Compound & Case & Method & Remark & IR intensity per cell summed over both in-plane directions [km/mol] \\
\hline
hydroxylated monoclinic HfO₂(1̄11) with terminal and bridging OH densities of 2.3 and 2.3 nm⁻² respectively & band of the bend of OH bonded to Hf (one mode per cell) at the reacting site before the step O-H* + GaEt3 → O-GaEt2* + C2H6, simulation cell of 1.3 nm² & DFT-PBEsol & not checked against measurements; rough, from few k-points & 86 \\